Crystal, System, Functional, Remark, ¹¹⁵In C_Q [MHz]
InGaZnO4 in a low-density amorphous state at 5.24 g/cm³, "In atom (bonded to 5 O; 2.24 Å from the defect) at an O vacancy (charge +2; the missing O was bonded to 1 In, 1 Ga and 1 Zn; nearest metals In at 2.2 Å, Zn at 2.7 Å, Ga at 2.8 Å, Zn at 3.0 Å and Zn at 3.2 Å)", LAK on r2SCAN geometries, "such values missed their lab check, which had only other elements; a learned potential made the glass", 324